According to one-shot HSE06 on r2SCAN+rVV10 orbitals and geometries, a free-standing (111) film of 5 cation layers cut from non-polar orthorhombic (Pbcn) Hf0.5Zr0.5O2 (indexed on a 4.9 × 5.7 × 5.2 Å cell, Hf and Zr in alternate planes, in-plane lattice relaxed, with areas as cut, bare) (remark: not checked against measurements; the film left that phase as it relaxed, and what it became depends on the search) has a slab energy in excess of the bulk crystal divided by the total area of both surfaces of 0.831 J m⁻² and a total energy relative to the bulk m-phase (P21/c) of 333.1 meV per cation.